DFT results

According to PBEsol + non-self-consistent spin-orbit coupling on rescaled r2SCAN geometries, a free-standing 0.51 nm thick (10-10) film of TaN (P-6m2) (4 atomic layers, unlike faces with the top one Ta-terminated, 300 K, current along [0001]) (remark: not checked against measurements; a lower magnetic state may have been missed) has a G_ball/W of 4.28 G₀/nm, a specific ballistic conductance G_b/A of 0.655 ×10¹⁵ S/m², an area-normalized ballistic conductance relative to bulk of 44.0 and a conductivity relative to bulk at the same constant relaxation time of 43.9.
At the ωB97M-V without VV10//ωB97X-D3(BJ) level, gaseous ZnH(SH) (name: hydrido(sulfanyl)zinc) (remark: not checked against measurements) shows an average static electronic dipole polarizability of 7.32 Å3.
At the one-shot HSE06 on r2SCAN+rVV10 orbitals and geometries level, an isolated slab with 8 metal-atom layers built from bulk P42/nmc HfO2 in the (001) orientation (2 oxygen per 25 Å² of each face exchanged for 2 fluorine apiece, indices for lattice parameters 3.6, 3.6 and 5.2 Å) (remark: not checked against measurements) shows a parent-crystal ΔE vs. bulk monoclinic (P21/c) of 155.5 meV per cation.
At the r2SCAN on r2SCAN+rVV10 geometries level, a B atom (bonded to 3 O) of gaseous triethoxyborane (B(OEt)3) (free gas-phase molecule) shows a Bader effective charge of boron in the ground state of 2.35 e and a Q_Bader of B (final state, incl. core-hole charge) of 2.07 e.
At the RPBE//r2SCAN+rVV10 level, the etch step (*Ge)(*Si)(*SiH)SiF + HF(g) + H2O(g) → (*Ge)(*SiH)SiF2 + *SiH + H2O(g) (HF breaking the Si-Si back bond, with H2O as the proton's relay; Ge in place of one of the site's Si neighbours) on Si(100)-(2×1):H with one H on each dimer atom (1.18 nm^2 surface supercell) (remark: r2SCAN+rVV10 missed its lab check on barriers; a higher saddle may lie on the way; the saddle covers only a later part of the step) shows an energy barrier from the adsorbed state of 1.53 eV and a transition-state energy vs. reactants at infinite separation of 1.26 eV.
At the HSE06 level, NbRh (P2/m) (remark: not checked against measurements; the lattice has imaginary phonons at 295 K in one or more functionals; this method has a lower state, which isn't used) shows a resistivity–mean free path product ρλ, xx component along a, constant-λ approximation of 7.13 ×10⁻¹⁶ Ω m², a ρλ product (constant mean free path), yy, along b of 6.64 ×10⁻¹⁶ Ω m², a product of resistivity and mean free path (ρλ)_zz at constant λ of 12.3 ×10⁻¹⁶ Ω m², an off-diagonal xz component of the product of resistivity and mean free path, constant-λ model of -0.474 ×10⁻¹⁶ Ω m² and a (ρ₀λ)_avg, average over transport directions, constant mean free path of 8.04 ×10⁻¹⁶ Ω m².
According to HSE06 on r2SCAN+rVV10 geometries, a free-standing (001) film of 6 cation layers cut from monoclinic (P21/c) ZrO2 (with 2 H2O taken up on each face per 27 Å² cell) (remark: not checked against measurements; sensitive to the arrangement of H) has a magnitude of the vacuum potential step across the slab of 0.01 eV and an ionization potential change ΔI compared with the bare slab (bulk valence band top to vacuum level, both faces averaged) of -1.24 eV.
At the r2SCAN+rVV10 level, the reaction Zr(NMe2)4 → C8H23N4Zr* + H* (by C-H scission; Zr(NMe2)4 = tetrakis(dimethylamido)zirconium) at a full inhibitor layer of aniline (bound by aniline → C6H6N* + ½ H2; 2.0 per nm²) on clean W(110) surface (simulation cell cross-section 1.48 nm²) shows a q_Bader of the reacting W atom at the transition state of 0.20 e, a q_Bader of the reacting C atom at the transition state of 0.25 e and a q_Bader of the reacting H atom at the transition state of -0.21 e.